| Compound | Case | Functional | Remark | Result |
|---|---|---|---|---|
| amorphous Ga-Zn oxide (Ga:Zn = 1:2) | Ga atom (bonded to 4 O; 3.85 Å from the defect) at an O vacancy (charge 0; the missing O was bonded to 2 Ga and 1 Zn; nearest metals Zn at 1.5 Å, Ga at 1.9 Å, Ga at 2.4 Å, Ga at 2.9 Å and Zn at 3.2 Å) | HSE06 on r2SCAN geometries | such values missed their lab check; a learned potential made the glass; includes a lasting rearrangement of the glass | ⁷¹Ga quadrupole coupling constant (C_Q) 24.0 MHz |
| amorphous oxide with a metal composition of In:Ga:Zn = 1:3:6 | Ga atom (bonded to 4 O at 1.85 to 1.92 Å), defect-free, melt-quenched sample 6 | r2SCAN | such values missed their lab check; a learned potential made the glass | ⁷¹Ga quadrupole coupling constant (C_Q) 21.9 MHz; η (EFG) 0.61 |
| non-crystalline Ga2O3 | Ga atom (bonded to 4 O; 2.43 Å from the defect) at an O vacancy holding two H (charge +2; as one H on metal and a hydroxyl; the missing O was bonded to 3 Ga; nearest metals Ga at 1.8 Å, Ga at 1.9 Å, Ga at 2.3 Å, Ga at 3.0 Å and Ga at 3.7 Å) | HSE06 on r2SCAN geometries | such values missed their lab check; a learned potential made the glass | ⁷¹Ga quadrupole coupling constant (C_Q) -20.9 MHz |
| gallium zinc oxide (amorphous, 1 Ga per 5 Zn) | Ga atom (bonded to 4 O; 3.99 Å from the defect) at an O vacancy holding two H (charge 0; as two H on metals; the missing O was bonded to 4 Zn; nearest metals Zn at 2.0 Å, Zn at 2.1 Å, Zn at 2.4 Å, Zn at 2.8 Å and Zn at 2.9 Å) | HSE06 on r2SCAN geometries | such values missed their lab check; a learned potential made the glass; includes a lasting rearrangement of the glass | ⁷¹Ga quadrupole coupling constant (C_Q) -11.8 MHz |
| gallium zinc oxide (amorphous, 1 Ga per 1 Zn) | Ga atom (bonded to 4 O; 3.84 Å from the defect) at an O vacancy (charge +2; the missing O was bonded to 1 Ga and 3 Zn; nearest metals Ga at 2.2 Å, Zn at 2.7 Å, Zn at 2.8 Å, Zn at 2.8 Å and Zn at 3.1 Å) | HSE06 on r2SCAN geometries | such values missed their lab check; a learned potential made the glass; includes a lasting rearrangement of the glass | ⁷¹Ga quadrupole coupling constant (C_Q) 18.6 MHz |
| gallium zinc oxide (amorphous, 5 Ga per 1 Zn) | Ga atom (bonded to 4 O; 3.74 Å from the defect) at an O vacancy (charge 0; the missing O was bonded to 3 Ga and 1 Zn; nearest metals Ga at 1.4 Å, Ga at 1.8 Å, Zn at 2.6 Å, Ga at 2.8 Å and Ga at 3.5 Å) | HSE06 on r2SCAN geometries | such values missed their lab check; a learned potential made the glass; includes a lasting rearrangement of the glass | ⁷¹Ga quadrupole coupling constant (C_Q) -23.1 MHz |
| indium gallium oxide (amorphous, 1 In per 5 Ga) | Ga atom (bonded to 5 O; 3.71 Å from the defect) at an O vacancy holding one H (charge +1; as H on metal; the missing O was bonded to 3 Ga; nearest metals Ga at 2.0 Å, Ga at 2.1 Å, Ga at 2.2 Å, In at 3.5 Å and In at 3.7 Å) | HSE06 on r2SCAN geometries | such values missed their lab check; a learned potential made the glass | ⁷¹Ga quadrupole coupling constant (C_Q) 13.7 MHz |
| indium gallium oxide (amorphous, 1 In per 2 Ga) | Ga atom (bonded to 4 O; 3.16 Å from the defect) at interstitial H (charge -1; as a hydroxyl; nearest metals Ga at 2.5 Å, Ga at 2.6 Å, In at 2.8 Å, In at 3.0 Å and In at 3.1 Å) | HSE06 on r2SCAN geometries | such values missed their lab check; a learned potential made the glass; metals trap two of the electrons, and in HSE06 such forms are almost never as stable as charge +1; includes a lasting rearrangement of the glass | ⁷¹Ga quadrupole coupling constant (C_Q) 17.6 MHz |
| amorphous oxide with a metal composition of In:Ga:Zn = 2:3:1 | Ga atom (bonded to 5 O; 3.60 Å from the defect) at an O vacancy (charge +2; the missing O was bonded to 2 In and 2 Ga; nearest metals Ga at 2.2 Å, In at 2.4 Å, In at 2.5 Å, Ga at 3.0 Å and Ga at 3.3 Å) | LAK on r2SCAN geometries | such values missed their lab check; a learned potential made the glass | ⁷¹Ga quadrupole coupling constant (C_Q) 28.9 MHz |
| indium gallium oxide (amorphous, 3 In per 1 Ga) | Ga atom (bonded to 4 O at 1.79 to 1.89 Å), defect-free, melt-quenched sample 5 | r2SCAN | such values missed their lab check; a learned potential made the glass | ⁷¹Ga quadrupole coupling constant (C_Q) -14.5 MHz; η (EFG) 0.67 |
| non-crystalline InGaZnO4 | Ga atom (bonded to 4 O; 3.54 Å from the defect) at an O vacancy (charge +2; the missing O was bonded to 1 In, 1 Ga and 2 Zn; nearest metals Zn at 2.2 Å, Zn at 2.4 Å, Ga at 2.5 Å, In at 2.6 Å and Ga at 3.5 Å) | HSE06 on r2SCAN geometries | such values missed their lab check; a learned potential made the glass | ⁷¹Ga quadrupole coupling constant (C_Q) -6.4 MHz |
| amorphous In-Ga-Zn oxide (In:Ga:Zn = 1:4:1) | Ga atom (with a share of the trapped electrons; neighbours O at 1.97, 2.01 and 2.04 Å; nearest metal Zn at 2.90 Å; 1.65 Å from the defect) at an O vacancy with one H 3.1 Å away (charge -1; as H on metal; the missing O was bonded to 3 Ga; the metals nearest to the vacant site are Ga at 1.6 Å, Ga at 2.3 Å, Ga at 2.6 Å, Ga at 3.0 Å and Zn at 3.2 Å) | LAK on r2SCAN geometries | such values missed their lab check; a learned potential made the glass; it may ionize in a larger cell; metals trap two of the electrons, and in HSE06 such forms are almost never as stable as charge +1; includes a lasting rearrangement of the glass | ⁷¹Ga quadrupole coupling constant (C_Q) -22.7 MHz; η (EFG) 0.08 |
| indium gallium oxide (amorphous, 2 In per 1 Ga) | Ga atom (bonded to 4 O; 3.94 Å from the defect) at an O vacancy (charge +2; the missing O was bonded to 4 In; nearest metals In at 1.8 Å, In at 2.3 Å, In at 2.5 Å, In at 2.8 Å and Ga at 3.5 Å) | r2SCAN | such values missed their lab check; a learned potential made the glass; includes a lasting rearrangement of the glass | ⁷¹Ga quadrupole coupling constant (C_Q) 22.6 MHz; η (EFG) 0.53 |
| gallium zinc oxide (amorphous, 2 Ga per 1 Zn) | Ga atom (bonded to 4 O at 1.80 to 1.87 Å), defect-free, melt-quenched sample 3 | HSE06 on r2SCAN geometries | such values missed their lab check; a learned potential made the glass | ⁷¹Ga quadrupole coupling constant (C_Q) 17.9 MHz |
| amorphous oxide with a metal composition of In:Ga:Zn = 3:2:1 | Ga atom (bonded to 4 O; 2.57 Å from the defect) at interstitial H (charge -1; as a hydroxyl; nearest metals Ga at 2.6 Å, Ga at 2.6 Å, In at 2.6 Å, Ga at 2.6 Å and In at 2.7 Å) | HSE06 on r2SCAN geometries | such values missed their lab check; a learned potential made the glass; it may ionize in a larger cell; metals trap two of the electrons, and in HSE06 such forms are almost never as stable as charge +1 | ⁷¹Ga quadrupole coupling constant (C_Q) 13.7 MHz |
| amorphous oxide with a metal composition of In:Ga:Zn = 1:1:2 | Ga atom (neighbours O at 1.87, 1.89, 1.91 and 2.17 Å; H at 1.69 Å; nearest metal Zn at 2.93 Å; 1.69 Å from the defect) at an O vacancy with one H 2.4 Å away (charge -1; as H on metal; the missing O was bonded to 1 In, 1 Ga and 2 Zn; the metals nearest to the vacant site are Zn at 1.5 Å, Zn at 1.6 Å, In at 2.0 Å, Ga at 3.0 Å and Ga at 3.6 Å) | LAK on r2SCAN geometries | such values missed their lab check; a learned potential made the glass; it may ionize in a larger cell; metals trap two of the electrons, and in HSE06 such forms are almost never as stable as charge +1; includes a lasting rearrangement of the glass | ⁷¹Ga quadrupole coupling constant (C_Q) 15.4 MHz; η (EFG) 0.56 |